Simulation summary

bare Mo(110) versus amorphous Si₃N₄ with 4.3 NH₂ and 4.3 NH per nm², initial uptake of bis(tert-butylimido)bis(dimethylamido)molybdenum after the inhibitor pyridine (100 Pa; a full layer wherever it stays), precursor pressure of 10 Pa by transition-state theory on optB88-vdW//r²SCAN+rVV10 (no better than guessing on published processes) (remark: r2SCAN+rVV10 missed its lab check on sticking probabilities; first steps on ideal surfaces, not a film's selectivity; one patch of a glass that a learned potential made; the slab has a lower form; this approach missed its lab check on selectivity; uptake on Mo(110) may be too low) -> log10 of the uptake selectivity for Mo(110) over Si₃N₄ (ratio of rates) at 150 °C -49.8, log10 of the uptake selectivity for Mo(110) over Si₃N₄ (ratio of rates) at 250 °C -40.7, log10 of the uptake selectivity for Mo(110) over Si₃N₄ (ratio of rates) at 350 °C -34.5